Calculated properties

With r2SCAN meta-GGA, we obtain for the (111) facet of Fe₂NiPd (space group P4/mmm) (top layer Fe₂NiPd, then Fe₂NiPd) an azimuthally averaged tensile surface stress of 1.9 N/m.

With r2SCAN+rVV10, we obtain for the (100) surface of BiInTe (space group Pnma) (ending in InTe over Bi) an azimuthally averaged tensile surface stress of 0.6 N/m.

With r2SCAN meta-GGA, we obtain for the (101) facet of Y₅Ga₃ (space group P4/ncc) (top layer 2 Y, then Y) an azimuthally averaged tensile surface stress of 1.0 N/m.

With r2SCAN meta-GGA, we obtain for the (001) facet of Tm₃Ir (space group Pnma) (top layer Ir, then Tm) an azimuthally averaged tensile surface stress of -0.7 N/m.

With r2SCAN meta-GGA, we obtain for the (10-11) surface of BaAg2 (space group P6/mmm) (ending in Ag over Ba) an azimuthally averaged tensile surface stress of 0.2 N/m.

With r2SCAN meta-GGA, we obtain for the (010) facet of Sc₇Te (space group Cmcm) (top layer 2 Sc, then Sc) an azimuthally averaged tensile surface stress of 0.6 N/m.

Calculations on the (11̄1) facet of C₁₈H₃₆La₂O₁₈S₆ (space group P1̄) (top layer HO (out of CH₃O₂S), then 2 H, C, CH, O, HOS, CO, CH₂OS (out of CH₃O₂S) and H) with r2SCAN+rVV10 yield an azimuthally averaged tensile surface stress of 0.3 N/m.

Calculations on the (110) facet of beta-niobium monohydride (top layer a half-occupied layer of NbH₂, then Nb) with r2SCAN meta-GGA yield an azimuthally averaged tensile surface stress of 2.1 N/m.

With r2SCAN+U, we obtain for the (12̄0) facet of Magnéli phase Ti₈O₁₅ (top layer a half-occupied layer of O, then O, O, a half-occupied layer of O and 2 O) an azimuthally averaged tensile surface stress of 0.5 N/m.

Calculations on the (001) facet of K₃NbS₄ (space group Pnma) (top layer S, then 2 K) with r2SCAN+rVV10 yield an azimuthally averaged tensile surface stress of 0.3 N/m.

Calculations on the (110) facet of HoB₆ (holmium hexaboride) (space group Pm3̄m) (top layer a half-occupied layer of HoB₂, then 2 B) with r2SCAN meta-GGA yield an azimuthally averaged tensile surface stress of 1.9 N/m.

With r2SCAN meta-GGA, we obtain for the (110) facet of Pd₅Ge (space group C2/m) (top layer Pd, then Pd and Pd) an azimuthally averaged tensile surface stress of 1.5 N/m.

Calculations on the (10-10) surface of MgRu2O6 (space group P321) (ending in O over 2 O and MgRu) with r2SCAN meta-GGA yield an azimuthally averaged tensile surface stress of -0.2 N/m.

With r2SCAN meta-GGA, we obtain for the (001) surface of ZrCuSi (space group Pnma) (ending in Cu over Si) an azimuthally averaged tensile surface stress of 1.8 N/m.

Calculations on the (010) surface of Ag3AsS4 (space group Pmn21) (ending in 2 S over 2 Ag) with r2SCAN meta-GGA yield an azimuthally averaged tensile surface stress of 0.3 N/m.

Calculations on the (110) facet of Ca₇In₃O₂ (space group Cmmm) (top layer a half-occupied layer of Ca, then CaO, Ca and In) with r2SCAN meta-GGA yield an azimuthally averaged tensile surface stress of 0.9 N/m.